Formula; Space group; Case; Method; Remark; Result
monoclinic yttrium zirconium fluoride (YZrF7); P2_1, monoclinic; -; r2SCAN; -; bulk modulus 52 GPa
tetragonal TiV2Tc2Co intermetallic; P4_2/mmc, tetragonal; -; r2SCAN; -; "largest atomic moment 1.43 μB; magnetisation 0.16 T; size of the spin polarisation at Fermi level 8 %; lead of parallel spins over the best other order 31 meV per magnetic atom"
hexagonal B4 Ge1 Hf3; P-6m2, hexagonal; -; PBEsol; -; formation energy -0.96 eV/atom
rhombohedral cesium indium gallium fluoride (Cs2InGaF6); R3, rhombohedral; (01-15) face; r2SCAN+rVV10; -; surface energy 0.40 J/m2
ZnSc2Se4; Pnma; -; r2SCAN; -; "shear modulus 32 GPa; Young's modulus 83 GPa"
rhombohedral Al2 C3 N6; R-3c, rhombohedral; -; HSE06; -; formation energy -0.42 eV/atom
Pt6TiV3Te3Se9S8; P3; (0001) surface, slab: large; RPBE; -; "adsorption energy of H by RPBE 0.00 eV; adsorption energy of OOH by RPBE 4.55 eV; adsorption energy of H less that of OOH by RPBE -4.55 eV"
orthorhombic tungsten carbide (W26C27); Amm2, orthorhombic; hydrogen interstitial; r2SCAN; -; "binding energy of one added H atom 0.48 eV; volume that one added H atom takes up 0.7 Å³; change of the cell's net moment with one H atom added 0.00 μB"
hexagonal lead scandium hafnium nitride (Pb2Sc5Hf2N6); P6_3/mmc, hexagonal; -; r2SCAN+rVV10; -; magnetic moment 0.00 μB/atom
Ca2PbSnSi2O10; P21; -; r2SCAN; -; formation energy -2.51 eV/atom
rhombohedral lithium tantalum niobium oxide (Li4Ta3NbO12); R3, rhombohedral; (10-17) face; r2SCAN; -; surface energy 1.32 J/m2
SrAl2C2; P63/mmc; -; HSE06; -; calculated band gap 1.56 eV
Rb2SrSb4O12; R-3; -; HSE06; -; calculated band gap 4.71 eV
monoclinic chromium tungsten oxide (CrW5O18); P2_1, monoclinic; -; r2SCAN; -; volume 13.7 Å³/atom
cubic barium bismuth aluminum oxide (Ba2BiAlO6); Fm-3m, cubic; -; r2SCAN; -; volume 13.4 Å³/atom
trigonal Sr2Ni2Zn intermetallic; P-3m1, trigonal; -; r2SCAN+rVV10; -; formation energy -0.14 eV/atom
trigonal lutetium silver copper sulfide (Lu3AgCu2S6); P31m, trigonal; -; PBEsol; -; "density 6.70 g/cm³; energy above competing phases 14 meV/atom"
trigonal Cr6 Mn4 Si2 Te15; P31m, trigonal; (0001) face; r2SCAN+rVV10; -; surface energy 0.12 J/m2
monoclinic As5 O14 Sc1; P2_1, monoclinic; -; r2SCAN; -; "shear modulus 30 GPa; Young's modulus 76 GPa"
orthorhombic strontium yttrium scandium oxide (SrYScO4); Pnma, orthorhombic; sodium interstitial; the study of a defect (r2SCAN, against HSE06's band edges, with one trapped carrier's self-interaction removed); -; "defect's formation energy in mid-gap, under the growth that favours it 2.10 eV; interstitial's formation energy in mid-gap, from its element 2.10 eV"
tetragonal MnPd5Cd4 intermetallic; P4/mmm, tetragonal; (105) face; r2SCAN; on (105), S next to Cd and Pd, H to Pd; energy of H2S's fragments side by side in r2SCAN -0.68 eV
rhombohedral Al4 C1 N4 Si1; R3m, rhombohedral; -; r2SCAN; -; calculated band gap 3.93 eV
rhombohedral mercury cadmium oxide (HgCd2O3); R-3m, rhombohedral; -; r2SCAN; -; magnetic moment 0.00 μB/atom
triclinic lithium calcium lutetium oxide (LiCaLu31O46); P1, triclinic; -; r2SCAN; -; volume 14.2 Å³/atom
Cu2SiTe3; I-4m2; (001) surface, slab: large; learned potential, on a structure that it relaxed and DFT didn't; -; "adsorption energy of H by a learned potential, on a structure that it relaxed and DFT didn't -0.59 eV; adsorption energy of S by a learned potential, on a structure that it relaxed and DFT didn't -0.65 eV; adsorption energy of H less that of S by a learned potential, on a structure that it relaxed and DFT didn't 0.06 eV"
orthorhombic vanadium tungsten carbide (V2WC3); Immm, orthorhombic; (001) face; r2SCAN; -; surface energy 1.34 J/m2
SrCu2O2; Immm; (112) surface; r2SCAN; -; surface energy 0.44 J/m2
triclinic Ba3 O16 Rb5 Sb3 W1; P1, triclinic; -; r2SCAN; -; formation energy -2.16 eV/atom
TiSnMoO7; P21/m; -; r2SCAN+rVV10; -; volume 12.4 Å³/atom
triclinic sodium calcium pyrophosphate; P-1, triclinic; -; r2SCAN; -; formation energy -2.69 eV/atom
monoclinic Ni18ZnGa11Al6 intermetallic; Pm, monoclinic; -; r2SCAN; -; "density 7.99 g/cm³; energy above competing phases 22 meV/atom; cohesive energy 4.30 eV/atom; states at Fermi level 0.41 per eV per atom"
PbCd4Al12S21; Fmm2; -; r2SCAN; -; formation energy -1.11 eV/atom